According to PET-OMat-S (machine-learned potential), cubic PbP [#225] (at 4 GPa) has a longitudinal sound velocity vl (polycrystalline) of 3.678 km s⁻¹, a shear sound speed (polycrystalline) of 1.831 km s⁻¹ and a Debye temperature from elastic constants of 215.0 K.

According to PET-OMat-S (machine-learned potential), cubic Hf3Ge [#223] (on the lattice of Nb3Ge) has a longitudinal sound velocity vl (polycrystalline) of 4.536 km s⁻¹, a shear sound speed (polycrystalline) of 2.304 km s⁻¹ and a Debye temperature from elastic constants of 297.4 K.

According to PET-OMat-S (machine-learned potential), ZnSe [F-43m] (on the lattice of ZnS) has a longitudinal sound velocity vl (polycrystalline) of 4.881 km s⁻¹, a shear sound speed (polycrystalline) of 2.006 km s⁻¹ and a Debye temperature from elastic constants of 248.2 K. In experiments on unstrained ZnSe (cubic, F-43m), the Debye temperature is 273 K (300 K).

According to MACE-MPA-0 (machine-learned potential), TaP [Fm-3m] has a longitudinal sound velocity vl (polycrystalline) of 5.291 km s⁻¹, a shear sound speed (polycrystalline) of 2.803 km s⁻¹ and a Debye temperature from elastic constants of 379.9 K.